At the r2SCAN+rVV10//rev-vdW-DF2 level, solid Zr(C11H19O2)4 (C11H19O2 has SMILES CC(C)C(=O)C=C([O-])CC(C)(C)C) (molecular crystal, space group C2/c, Z = 2 in the primitive cell, hypothetical structure based on the Hf analogue) (remark: the same calculation in rev-vdW-DF2 missed its lab check on differences between like compounds; melting and decomposition are ignored; a very soft mode may overstate the entropy and pressure) shows a base-10 logarithm of the vapor pressure in Pa at 25 °C of -13.6, a base-10 logarithm of the vapor pressure in Pa at 200 °C of -0.5, a base-10 logarithm of the vapor pressure in Pa at 250 °C of 1.6, a base-10 logarithm of the vapor pressure in Pa at 300 °C of 3.4 and a temperature for a sublimation pressure of 1 Torr of 536 K.
At the LAK + defect scattering theory level, interstitial C next to a vacancy of Nb in Nb (Im-3m) shows a dilute-limit defect resistivity per at.% of 8.91 μΩ cm per at.%.
According to DD-r2SCAN, the carbon-vacancy pair (C_O–V_O) in β-Ga2O3 (on O bonded to 4 Ga at 2.01 Å on average and O bonded to 3 Ga at 1.87 Å on average, magnetization 1 μB per cell at charge -1 and 0 μB per cell at charge -2, not the lowest-energy form at charge -1) (remark: one charge is never the lowest (negative U); such values missed their lab check) has an E_em^vert (e⁻ capture, initial q = -1) of 0.28 eV and a vertical optical transition energy for electron ionization at q = -2 of 2.79 eV.
At the PBEsol with a finer k-mesh on r2SCAN+rVV10 geometries level, a shorted capacitor of polar (Pca21) Hf0.5Zr0.5O2 (001) between W(110) electrodes (8 cation planes thick, ordered alloy, bcc W strained to fit the film, abrupt single-domain model, polarization counted from cubic fluorite, with Sc in place of all the outermost cations and 1/2 O removed for each outermost cation at its top interface, at the bottom electrode) (remark: the same calculation in r2SCAN+rVV10 missed its lab check; includes any change in the interface's bonding) shows an electron barrier with polarization pointing away from the electrode minus that with it pointing toward the electrode of -0.58 eV.